1. LaRhP [I4_1md, #109], (110) surface plane, 7.2 Å thick layer: optB88-vdW density of states within about 0.2 eV of the Fermi level 0.479 states/eV per atom
2. KN2O2SF5 [P21/m], P substituting for S, 1 in 4: r2SCAN+D3(BJ) lattice constant a 5.137 Å, lattice constant b 5.401 Å, lattice constant c 10.58 Å, mean distance from the doped site to its 6 nearest neighbours 1.649 Å, change in volume per atom 1.199 %
3. TiSn3S8 [P3m1, #156]: r2SCAN+D3(BJ) lattice constant a 3.604 Å, lattice constant c 23.65 Å
4. SrSnS2 [Pmn2_1, #31], (100) surface plane, 4.1 Å thick layer: HSE06 (remark: doubtful: it includes the strain energy of another functional's geometry) surface energy 0.4 J/m2
5. CaRuPtSi2 [I-4m2], Ge substituting for Si, 1 in 10: rev-vdW-DF2 density of states within about 0.4 eV of the Fermi level 0.353 states/eV per atom
6. SrRhAs [P6_3/mmc, #194], (11-20) surface plane, 8.3 Å thick layer: HSE06 density of states within about 0.2 eV of the Fermi level 0.524 states/eV per atom
7. Al3PAs2 [Cmc2_1, #36], (010) surface plane, 10.3 Å thick layer: TPSS ionization energy 5.5 eV
8. HfZrB4 [P6/mmm], (11-20) surface, 9.4 Å film: BEEF-vdW (remark: doubtful: it includes the strain energy of another functional's geometry) surface energy 3.7 J/m2
9. CaZnIn5 [P4/mmm, #123], Hf at the Ca position (Hf_Ca), 1 of 4 replaced: r²SCAN density of states within about 0.4 eV of the Fermi level 0.371 states/eV per atom
10. CrPt2Al4 [C2/m, #12], Ge at the Al position (Ge_Al) (11-fold site), 1 of 24 replaced: HSE12 density of states within about 0.4 eV of the Fermi level 0.135 states/eV per atom, net spin moment of the cell 0.060 μB, largest spin moment on one atom 3.631 μB
11. iron digermanide [I4/mcm, #140], (100) surface plane, 11.6 Å thick layer: PBEsol surface energy 1.6 J/m2
12. Y4CuIn [P2_1/m, #11], (100) surface plane, 10.4 Å thick layer: HSE06 density of states within about 0.2 eV of the Fermi level 0.886 states/eV per atom
13. Sr2NiCuSb2 [P-6m2, #187], Co at the Ni position (Co_Ni), 1 of 4 replaced: r²SCAN (remark: doubtful) substitution energy 0.7 eV
14. MgPt7 [Fm-3m]: r²SCAN lattice constant a 7.866 Å; vs measured: a = 7.824 Å (cubic)
15. CoNiPt2Se8 [P1, #1]: HSE06 density of states within about 0.4 eV of the Fermi level 0.158 states/eV per atom
16. BaZn2Ga5 [Immm, #71]: PET-MAD-S 1.6 (machine-learned potential) shear modulus (Hill average) 22.85 GPa, Young's modulus (Hill average) 59.99 GPa, highest zone-centre vibration of the computed cell 236.7 cm⁻¹, Poisson's ratio (Hill average) 0.312, longitudinal speed of sound in a polycrystal 3.649 km/s, transverse speed of sound in a polycrystal 1.906 km/s